Computed values

r2SCAN meta-GGA run on YNiCu in P-6m2 finished: lightness (L*) = 80, a* coordinate in CIELAB color space = 4, b* coordinate in CIELAB colour space = -2, C* (CIELAB color) = 4
r2SCAN meta-GGA run on Sr2PtZn2 in C2/m finished: lightness (L*) = 76, a* coordinate in CIELAB color space = 2, b* coordinate in CIELAB colour space = -2, C* (CIELAB color) = 3
r2SCAN meta-GGA run on Sc3IrIn2Al3 in P-62m finished: lightness (L*) = 77, a* coordinate in CIELAB color space = -1, b* coordinate in CIELAB colour space = 7, C* (CIELAB color) = 7
r2SCAN meta-GGA run on SrLa2Sn9 in P4/mmm finished: lightness (L*) = 89, a* coordinate in CIELAB color space = 1, b* coordinate in CIELAB colour space = 4, C* (CIELAB color) = 4
r2SCAN meta-GGA run on Sc4Pd3Ag in P4/mmm finished: lightness (L*) = 70, a* coordinate in CIELAB color space = 11, b* coordinate in CIELAB colour space = 26, C* (CIELAB color) = 28
r2SCAN meta-GGA run on Hf6RuZn5 in Cmmm finished: lightness (L*) = 80, a* coordinate in CIELAB color space = 0.00, b* coordinate in CIELAB colour space = 1, C* (CIELAB color) = 1
r2SCAN+rVV10 run on SrCaLa2S4 in P2/m finished: lightness (L*) = 41, a* coordinate in CIELAB color space = -7, b* coordinate in CIELAB colour space = 9, C* (CIELAB color) = 12
r2SCAN meta-GGA run on HfTi2PdN in P4/mmm finished: lightness (L*) = 76, a* coordinate in CIELAB color space = -2, b* coordinate in CIELAB colour space = -2, C* (CIELAB color) = 3
r2SCAN meta-GGA run on Sc2Rh4GaGe in P4/mmm finished: lightness (L*) = 73, a* coordinate in CIELAB color space = 3, b* coordinate in CIELAB colour space = 8, C* (CIELAB color) = 8
r2SCAN meta-GGA run on Mg4Pd2In in P63/mmc finished: lightness (L*) = 89, a* coordinate in CIELAB color space = -1, b* coordinate in CIELAB colour space = 3, C* (CIELAB color) = 4
r2SCAN meta-GGA run on Ti2RhPtAl2 in P-6m2 finished: lightness (L*) = 80, a* coordinate in CIELAB color space = 1, b* coordinate in CIELAB colour space = 2, C* (CIELAB color) = 2
r2SCAN meta-GGA run on ScPd4Au3 in I4/mmm finished: lightness (L*) = 81, a* coordinate in CIELAB color space = 1, b* coordinate in CIELAB colour space = -2, C* (CIELAB color) = 2